DFT results

r2SCAN + SOC gives n-type conduction in TaSb2 (space group C2/m, no. 12) (remark: The undoped crystal's own electrons and holes change the coefficient by 10 μV/K or more up to 10²⁰ per cm³ at 300 K, up to 10²⁰ at 600 K and up to 10²¹ at 900 K, and the second set's often at heavier doping and lower temperature too. Those values hang on the overlap, and on giving electrons and holes the same relaxation time. HSE06 gives these bands no gap) a Seebeck coefficient at 600 K and a carrier concentration of 1e+18 cm⁻³ of -23 μV K⁻¹, a Seebeck coefficient at 600 K and a carrier concentration of 1e+19 cm⁻³ of -23 μV K⁻¹, a Seebeck coefficient at 600 K and a carrier concentration of 1e+20 cm⁻³ of -31 μV K⁻¹ and a Seebeck coefficient at 600 K and a carrier concentration of 1e+21 cm⁻³ of -45 μV K⁻¹.
r2SCAN + SOC predicts that electrons in BiRhSe (space group P213) (remark: The undoped crystal's own electrons and holes change the coefficient by 10 μV/K or more up to 10¹⁸ per cm³ at 300 K, up to 10²⁰ at 600 K and up to 10²⁰ at 900 K, and the second set's often at heavier doping and lower temperature too. Those values, of which some even have their sign reversed, hang on the gap, and on giving electrons and holes the same relaxation time. r2SCAN usually makes a gap too narrow. HSE06 gives these bands a gap of 0.54 eV) has a Seebeck coefficient at 300 K and a carrier concentration of 1e+18 cm⁻³ of -577 μV K⁻¹, a Seebeck coefficient at 300 K and a carrier concentration of 1e+19 cm⁻³ of -428 μV K⁻¹, a Seebeck coefficient at 300 K and a carrier concentration of 1e+20 cm⁻³ of -239 μV K⁻¹ and a Seebeck coefficient at 300 K and a carrier concentration of 1e+21 cm⁻³ of -85 μV K⁻¹.
r²SCAN predicts that ordered Cd0.5Zn0.5SiAs2 (space group I-4, no. 82) (remark: signs depend on the cell's orientation) has a piezoelectric stress constant (e14) of 0.03 C/m², a piezoelectric stress constant (e15) of 0.01 C/m², a piezoelectric stress constant (e31) of 0.00 C/m² and a piezoelectric stress constant (e36) of -0.15 C/m².
r²SCAN predicts that LaMg4Ga3 (space group P4/mmm, no. 123) has a Drude plasma frequency of 4.4 eV, a r.m.s. band velocity at the Fermi level of 0.73 ×10⁶ m/s, a logarithmic average phonon frequency ω_log of 15 meV, a coupling-weighted RMS phonon energy of 20 meV, a λ⟨ω²⟩ of 99 meV² and a phonon energy at 50% of the integrated e-ph coupling strength λ of 13 meV.